Computed values

LaFeIrSi2 (space group I-4m2, tetragonal), (100) slab, 8.1 Å thick film; r2SCAN meta-GGA; mean distance to the nearest neighbour: 2.472 Å; distance between the film's outermost nuclei: 6.482 Å; shortest distance between two atoms: 2.323 Å
InGa4As2Sb3 (space group R3m), (11-20) surface, 4.3 Å film; r2SCAN meta-GGA; mean distance to the nearest neighbour: 2.524 Å; distance between the film's outermost nuclei: 2.843 Å; shortest distance between two atoms: 2.396 Å
Cs2GeF2Cl4 (space group I4/mmm), (100) surface, 7.0 Å film; HSE06 hybrid DFT; mean distance to the nearest neighbour: 2.330 Å; distance between the film's outermost nuclei: 6.277 Å; shortest distance between two atoms: 1.794 Å
Hf2Au3 (space group P4/nmm), (001) surface, 14.9 Å film; r2SCAN meta-GGA; mean distance to the nearest neighbour: 2.843 Å; distance between the film's outermost nuclei: 12.98 Å; shortest distance between two atoms: 2.803 Å
NaO4I (space group C2/c), (001) surface, 11.7 Å film; r2SCAN meta-GGA; mean distance to the nearest neighbour: 1.890 Å; distance between the film's outermost nuclei: 10.88 Å; shortest distance between two atoms: 1.770 Å
RbLi2F3 (space group I4/mmm, tetragonal), (100) slab, 7.7 Å thick film; HSE06 hybrid DFT; mean distance to the nearest neighbour: 2.017 Å; distance between the film's outermost nuclei: 5.988 Å; shortest distance between two atoms: 1.796 Å
In5N2AsSb2 (space group Cm, monoclinic), (010) slab, 6.0 Å thick film; r2SCAN meta-GGA; mean distance to the nearest neighbour: 2.319 Å; distance between the film's outermost nuclei: 5.149 Å; shortest distance between two atoms: 2.078 Å
LaAu2ZnGa2 (space group P-3m1), (10-10) surface, 11.4 Å film; r2SCAN meta-GGA; mean distance to the nearest neighbour: 2.684 Å; distance between the film's outermost nuclei: 10.15 Å; shortest distance between two atoms: 2.466 Å
BaSi2 (space group C2/m), (010) surface, 6.3 Å film; DFT (PBEsol); mean distance to the nearest neighbour: 2.629 Å; distance between the film's outermost nuclei: 4.848 Å; shortest distance between two atoms: 2.315 Å
HfCoAl2 (space group Cmcm, orthorhombic), (001) slab, 13.2 Å thick film; r2SCAN meta-GGA; mean distance to the nearest neighbour: 2.455 Å; distance between the film's outermost nuclei: 12.38 Å; shortest distance between two atoms: 2.379 Å
Pt2Pd2Sn (space group C2/m, monoclinic), (001) slab, 13.3 Å thick film; r2SCAN meta-GGA; mean distance to the nearest neighbour: 2.720 Å; distance between the film's outermost nuclei: 11.93 Å; shortest distance between two atoms: 2.667 Å
ScGe2 (space group Cmcm, orthorhombic), (001) slab, 5.7 Å thick film; r2SCAN meta-GGA; mean distance to the nearest neighbour: 2.609 Å; distance between the film's outermost nuclei: 4.154 Å; shortest distance between two atoms: 2.429 Å
Hf2Zr3Se10 (space group C2/m), sheet, 2 layers; HSE06+D3; mean distance to the nearest neighbour: 2.670 Å; height between the outermost atoms: 9.486 Å; mean spacing of the layers: 6.334 Å
ordered Mg0.2Cd0.8S (space group I-4m2, tetragonal), (100) slab, 4.1 Å thick film; HSE06 hybrid DFT; mean distance to the nearest neighbour: 2.431 Å; distance between the film's outermost nuclei: 2.459 Å; shortest distance between two atoms: 2.364 Å
Ti8Nb (space group I4/mmm), (001) surface, 8.0 Å film; r2SCAN meta-GGA; mean distance to the nearest neighbour: 2.741 Å; distance between the film's outermost nuclei: 5.919 Å; shortest distance between two atoms: 2.699 Å
Ca3MgIn (space group Cmcm, orthorhombic), (001) slab, 5.4 Å thick film; r2SCAN meta-GGA; mean distance to the nearest neighbour: 3.226 Å; distance between the film's outermost nuclei: 2.995 Å; shortest distance between two atoms: 3.172 Å
RhPt3Pd3 (space group R-3, rhombohedral), (0001) slab, 9.0 Å thick film; r2SCAN meta-GGA; mean distance to the nearest neighbour: 2.724 Å; distance between the film's outermost nuclei: 6.851 Å; shortest distance between two atoms: 2.715 Å
Sc4SnC2Se (space group P-6m2, hexagonal), (11-20) slab, 5.1 Å thick film; r2SCAN meta-GGA; mean distance to the nearest neighbour: 2.326 Å; distance between the film's outermost nuclei: 4.503 Å; shortest distance between two atoms: 2.097 Å
Co2ZnAl3 (space group P4/mmm, tetragonal), (101) slab, 8.2 Å thick film; DFT (PBEsol); mean distance to the nearest neighbour: 2.421 Å; distance between the film's outermost nuclei: 7.546 Å; shortest distance between two atoms: 2.332 Å
Ti3Ga2N (space group P4_132, cubic), (001) slab, 6.8 Å thick film; r2SCAN meta-GGA; mean distance to the nearest neighbour: 2.178 Å; distance between the film's outermost nuclei: 6.071 Å; shortest distance between two atoms: 1.865 Å
Sc5IrNi4 (space group P4/mmm), (101) surface, 9.2 Å film; r2SCAN meta-GGA; mean distance to the nearest neighbour: 2.624 Å; distance between the film's outermost nuclei: 8.692 Å; shortest distance between two atoms: 2.526 Å
Ta2NbVN4 (space group P-6m2, hexagonal), (11-20) slab, 4.3 Å thick film; r2SCAN meta-GGA; mean distance to the nearest neighbour: 2.052 Å; distance between the film's outermost nuclei: 2.826 Å; shortest distance between two atoms: 1.967 Å
AgGa3Al (space group P6_3mc, hexagonal), (10-10) slab, 10.2 Å thick film; DFT (PBEsol); mean distance to the nearest neighbour: 2.715 Å; distance between the film's outermost nuclei: 9.177 Å; shortest distance between two atoms: 2.640 Å
Na2CdSiSe4 (space group I-42m, tetragonal), (100) slab, 11.2 Å thick film; HSE06 hybrid DFT; mean distance to the nearest neighbour: 2.538 Å; distance between the film's outermost nuclei: 10.37 Å; shortest distance between two atoms: 2.292 Å